Calculated properties

cubic Si (Fd-3m), Si knock-on, 4-fold coordinated by Si, 144 atoms in the cell, 0 K, knock-on direction ≈3° from [211] and 22° from an outward bond vector, Si atom 2.2 Å ahead and 0.9 Å off that line, one run with recoil energy 15.7 eV; PBEsol on r²SCAN geometries (remark: not checked against measurements); trajectory maximum of E_pot − E_pot(perfect crystal) 11.70 eV
Al2O3, Al knock-on, corundum phase, site bonded to 6 oxygen atoms, 190-atom box at 0 K, one simulation with 39.1 eV transferred to the atom, knock-on in the [0.57 0.43 -1 -0.31] direction, 3° from head-on with a bonded neighbor, initial line of flight missing the oxygen atom 1.9 Å ahead by 0.1 Å; r²SCAN molecular dynamics; excess potential energy over the defect-free crystal at t = 36.37 fs 24.80 eV; excess potential energy over the defect-free crystal at t = 53.55 fs 25.61 eV; excess potential energy over the defect-free crystal at t = 81.15 fs 25.39 eV; excess potential energy over the defect-free crystal at t = 122.17 fs 22.33 eV; excess potential energy over the defect-free crystal at t = 181.43 fs 22.07 eV